1. Pd substituting for Al at the (112)[1-10] symmetric tilt grain boundary in θ-CuAl2, one solute atom per 0.83 nm²: r2SCAN meta-GGA (remark: not checked against measurements) ΔE_seg for the lowest-energy segregation site, bulk CuAl₂ substitutional reference (negative = attractive) -0.77 eV
2. an N vacancy near the interface of Si3N4 on the polar faces of GaN, 1.4 Å into the amorphous Si3N4 from interface 2, the N face, (000-1), of GaN against Si3N4: TASK (remark: one site in one model; shallow levels aren't counted) lowest-energy charge state with the Fermi level at the GaN valence band edge 1 e, stable charge state for the Fermi level at the GaN conduction band minimum -1 e
3. wet-chemical Ge-Si bond oxidation in SiGe (Ge(SiH₃)₃-SiH₃ cluster) by aqueous H₂O₂ containing HCl, 3 extra explicit H2O, preassociated etchant at 1 mol/L, concerted oxidation: ωB97M-V/C-PCM//B3LYP-D4 (remark: this method missed its lab check; the change with temperature is unreliable; ωB97M-V's barriers for Ge and SiGe are far above those from measured etch rates) per-bond log10 TST rate (rate in s⁻¹) for 1 M preassociated etchant at T = 80 °C -9.2
4. diffusion of the pair of substitutional S and a vacancy on Si sites along the coincidence interface of tetragonal MoSi2(110) with TiN(001), commensurate 6:12 interface supercell, rotated 1.7°, TiN strained 2.7%/-3.8%: DFT (PBEsol) (remark: the same calculation in r2SCAN missed its lab check; an idealized interface) barrier height for diffusive migration along [1̄11] 1.33 eV, migration barrier in the plane, perpendicular to [1̄11] 1.33 eV, migration barrier along the easiest direction, referenced to bulk 0.21 eV, migration barrier in the easiest direction minus the bulk's, plus the segregation energy -1.69 eV
5. clean anatase TiO₂(101) surface, surface O atom (bonded to 3 Ti, and to Al of the adsorbate; 1.2 Å below the adsorbate-free surface's top heavy atom) beside the adsorbed product of the step AlMe2* → AlMe* + Me* (earlier: AlMe3 monomer dissociates at its bond to Me), areal coverage of 0.86 per square nanometer: r2SCAN on r2SCAN+rVV10 geometries (remark: the product may have lower forms) initial-state Bader charge of O (no core hole) -1.39 e, atoms-in-molecules (AIM) charge on O with the core vacancy present and its charge counted -0.87 e
6. θ-Al₂O₃, vacancy–Ga defect pair (V_O–Ga_Al), most favourable atomic arrangement for each defect charge: DD-r2SCAN (remark: the supercell may bias an open shell's anisotropy; not checked against measurements) ∂E^f/∂ε_biax, (001) plane, tensile ε > 0, q = -1, EF = VBM 6 meV/%, linear coefficient of E_f(ε) for uniaxial stress in the [100] direction, ε > 0 in tension, charge state -1, εF at the VBM -25 meV/%
7. V_O–N complex near the a-Al₂O₃/a-InGaZnO₄ interface, at a depth of 2.5 Å in amorphous InGaZnO₄ from interface 2: HSE06 hybrid DFT (remark: one site in one model; the defect moves or rebonds away from this site) total spin moment in charge state +4 1 μB, shortest bond distance from the N atom, to a neighbouring O, charge state +4 1.287 Å, partial charge of the nitrogen atom from intrinsic atomic orbitals, charge state +4 0.15 e, Hirshfeld spin population of the most spin-polarized atom, N, charge state +4 0.52 μB
8. alpha-quartz GeO₂ [P3₁21, trigonal], P–Hf defect pair (P_Ge–Hf_Ge), charge +1, C1 symmetry, local vibrational mode: the 7th highest of 9, mostly of atoms other than the defect's P, in a phonon gap: r2SCAN meta-GGA mode kinetic energy fraction on O at 1.53 Å from the defect's P 0.30, fraction of the mode's kinetic energy on an O atom 1.55 Å from the defect's P (larger fraction of 2 such atoms) 0.17, fraction of the mode's kinetic energy on an O atom 1.55 Å from the defect's P (smaller fraction of 2 such atoms) 0.15, mode kinetic energy fraction on O at 1.52 Å from the defect's P 0.12, fraction of the mode's kinetic energy localized on the defect's P atom 0.08, kinetic energy distribution (KED) fraction for one germanium atom in the vicinity of the defect 0.02
9. Si-O bond breaking by HF₂⁻(aq) in SiO₂ modeled as a Si(OSiH₃)F₂-OSiH₃ cluster, 1 further explicit water, etchant at 1 mol/L, a second alternative to the lowest path found, associative path: r2SCAN-D4/SMD//B3LYP-D4 (remark: this method missed its lab check; with so few waters the barrier may be far off) ΔG‡ at 25 °C (maximum rise in G from the reactants or any prior minimum) 35.5 kJ mol⁻¹
10. reaction Rh(MeCp)(chd)* → Rh(cyclo[C(CH2)CHCHCHCH])(chd)* + H* on Rh(111) precovered with 10.2 H per nm², 1.57 nm² cell, chd: 1,3-cyclohexadiene: rev-vdW-DF2 C–H distance in the transition state, breaking bond 1.44 Å, magnitude of the imaginary frequency at the transition state in the rigid-slab approximation 863 cm-1, q_ads(TS), net Bader charge 0.20 e, zero-point energy contribution to the forward activation barrier -0.15 eV
11. gas-phase reaction RuCl₂(CO)₃ + HCOOH → Ru(HCOO)Cl(CO)₃ + HCl: ωB97M-V//ωB97X-D3(BJ) (remark: this method missed its lab check on transition metals' reaction enthalpies) ΔHr(T = 298 K) -47.8 kJ mol⁻¹, Gibbs free energy of reaction at 100 °C and 1 bar -31.6 kJ mol⁻¹, Gibbs free energy of reaction at 200 °C and 1 bar -27.7 kJ mol⁻¹, Gibbs free energy of reaction at 300 °C and 1 bar -24.0 kJ mol⁻¹, Gibbs free energy of reaction at 400 °C and 1 bar -20.4 kJ mol⁻¹
12. individual silver adatom on the surface of monolayer 1T-HfSe₂: HSE06//r2SCAN+rVV10 (remark: the same calculation in r2SCAN+rVV10 missed its lab check on barriers; the program warned about an electronic state; may depend on the cell and k-mesh) ΔE_hop, easy direction 0.189 eV
13. bixbyite In2O3 [Ia-3], As on O's site, charge +3, As relaxed off the site, like an interstitial beside a vacancy, no free-carrier scattering, 1e20 defects/cm³, 300 K, relaxation-time approximation: r2SCAN + T-matrix and Boltzmann transport (remark: this method missed its lab check on dopants that give free carriers; the defect's scattering is probably a little low) frequency below which phonons contribute 50% of κL 1.2 THz, phonon mean free path (MFP) at which cumulative κ reaches 50% of the total 130 nm
14. amorphous phase of In-Ga-Zn-O with 1:1:2 cation stoichiometry, In atom (bonded to 6 O; 3.05 Å from the defect) at interstitial H (charge -1; as a hydroxyl; nearest metals Zn at 2.2 Å, In at 2.4 Å, Zn at 2.4 Å, Zn at 2.7 Å and Zn at 3.0 Å): LAK on r2SCAN geometries (remark: such values missed their lab check, which had only other elements; a learned potential made the glass; it may ionize in a larger cell; metals trap two of the electrons, and in HSE06 such forms are almost never as stable as charge +1) QCC C_Q for In-115 143 MHz
15. monoclinic HfO₂ [P2₁/c, monoclinic], Li–Mg defect pair (Liᵢ–Mg_Hf), charge 0, spin 1/2, about C1 symmetry, nucleus: Mg with 6 O at 2.01 to 2.27 Å and 1 Li at 2.35 Å, part of the defect, 2.26 Å from the atom with the most spin: DD-PBE0 on HSE06 geometries (remark: this charge is never the stable one; the isotropic part lacks core polarization) A_iso(²⁵Mg) 1.59 MHz, ²⁵Mg axial hyperfine parameter b (A∥ = a + 2b) -0.22 MHz
16. Mo dissolved interstitially in a-Si:H with 10% H, total charge 0, sample mean over the set of cells: r2SCAN meta-GGA (remark: a learned potential made the glass; an electronic state is unsure) total spin magnetic moment at the initial NEB endpoint 0.0 μB, Mo nearest-neighbor distance before migration 1.94 Å, elastic strain energy of the glass network at the start of migration 3.18 eV
17. Y_i in Si-rich a-SiN:H with 13 at.% H, charge state q = +3, lowest-energy site per supercell, averaged over supercells: r2SCAN meta-GGA (remark: the glass is a bond-switching model) net magnetic moment (spin) 0.0 μB
18. aqueous-phase oxidation of the Si-Si bond of Si(OH)₃-Si(SiH₃)(GeH₃)₂ (SiGe cluster model) by PAA, stepwise oxidation mechanism, 3 additional explicit waters, etchant concentration 1 mol/L: ωB97M-V/SMD//B3LYP-D4 (remark: this method missed its lab check; the change with temperature is unreliable) ΔG‡ at 80 °C (maximum rise in G from the reactants or any prior minimum) 82.6 kJ mol⁻¹, decadic logarithm of the Eyring–Polanyi rate per bond in s⁻¹ at 80 °C with etchant at 1 mol dm⁻³ 0.6
19. amorphous phase of In-Ga-Zn-O with 2:3:1 cation stoichiometry, O atom (bonded to 1 In and 2 Ga; 3.70 Å from the defect) at interstitial H (charge +1; as a hydroxyl; nearest metals Ga at 2.4 Å, Ga at 2.6 Å, In at 2.7 Å, Ga at 2.8 Å and Ga at 3.0 Å): r2SCAN meta-GGA (remark: such values missed their lab check; a learned potential made the glass) ¹⁷O NMR quadrupolar coupling parameter C_Q 4.27 MHz, η (EFG) 0.51
20. polar orthorhombic (Pca21) HfO2 with Si on 3.12% of the cation sites and Ce on 3.12% of the cation sites, stress-free, one quasi-random Hf30SiCeO64 cell: DFT (PBEsol) (remark: not checked against measurements) cell length a 5.246 Å, b-axis length 5.015 Å, lattice constant c 5.045 Å
21. amorphous phase of In-Ga-Zn-O with 3:2:1 cation stoichiometry, O atom (bonded to 1 Ga and 2 Zn; 3.32 Å from the defect) at an O vacancy holding two H (charge 0; as two H on metals; the missing O was bonded to 2 In and 1 Ga; nearest metals Ga at 2.0 Å, In at 2.0 Å, In at 2.2 Å, Ga at 3.2 Å and Ga at 3.4 Å): r2SCAN meta-GGA (remark: not checked against measurements; a learned potential made the glass; with the core hole its sign may differ) ΔEB(O 1s, initial state) with respect to the pristine-film O average -0.28 eV, initial-state O 1s core-level binding energy shift relative to the same atom in the defect-free structure -0.08 eV
22. clean Ru(0001), ordered monolayer of the alcohol C10H5F17O (R-OH → RO* + ½ H2, R = 1H,1H,2H,2H-perfluorodecyl), grafting density 2.65 molecules/nm², 1 per simulation cell: optB88-vdW on rev-vdW-DF2 geometries (remark: not checked against measurements) SAM formation energy per molecule vs the unfunctionalized surface and gas-phase precursor (negative if exothermic) -1.97 eV
23. orthorhombic Mo₂C [Pbcn, orthorhombic], Re diffusing interstitially, a < c < b: r2SCAN meta-GGA QB(Re, TS) from Bader charge analysis -0.03 e, μ(Re) at the transition state 0 μB, relaxation volume ΔV_rel at the transition state 17.3 Å3, d_min(Re-C) at the TS 2.19 Å, d_min(Re-Mo) at the TS 2.34 Å
24. free-standing wurtzite (P6_3mc) AlN(0001) slab with 7 cation layers, 2×2 cell, 3 OH⁻ on the positive face and 3 H⁺ on the negative face, 1 Ga substituting Al per 33 Å² cell, dopants in the outermost cation layer of the negative face: one-shot HSE06 on r2SCAN+rVV10 orbitals and geometries (remark: not checked against measurements) solution energy (taking up wurtzite GaN and giving off wurtzite AlN) -0.052 eV per Ga